Simulation summary

| formula | space group | system | theory | remark | result |
|---|---|---|---|---|---|
| cubic NiAl (nickel monoaluminide) | Pm-3m | randomly distributed Ni vacancies, 12% of Ni sites, equivalent to 6.1 per 100 total lattice sites | DFT (PBEsol) | - | atomic RMSD from ideal lattice sites 0.06 angstrom; largest principal strain against the perfect crystal at equal volume (in any cell, uncertain by up to 2 points) 0.4 % |
| orthorhombic TiSi₂ (titanium disilicide) | Cmcm | randomly distributed Si vacancies, 18% of Si sites, equivalent to 12.1 per 100 total lattice sites | DFT (PBEsol) | - | atomic RMSD from ideal lattice sites 0.19 angstrom; largest principal strain against the perfect crystal at equal volume (in any cell, uncertain by up to 2 points) 1.4 % |
| hexagonal Co (cobalt metal) | P6₃/mmc | randomly located carbon interstitial defects (C_i), c = 6.2/100 per lattice site, FM starting guess | DFT (PBEsol) | - | atomic RMSD from ideal lattice sites 0.07 angstrom; largest principal strain against the perfect crystal at equal volume (in any cell, uncertain by up to 2 points) 0.2 %; average interstitial–Co coordination number 6 |
| tetragonal WSi₂ (tungsten silicide) | I4/mmm | silicon atoms randomly occupying tungsten lattice sites, 37% of W sites, equivalent to 12.2 per 100 total lattice sites | DFT (PBEsol) | the lattice partly rebuilt itself on relaxing | atomic RMSD from ideal lattice sites 0.32 angstrom; largest principal strain against the perfect crystal at equal volume (in any cell, uncertain by up to 2 points) 2.2 % |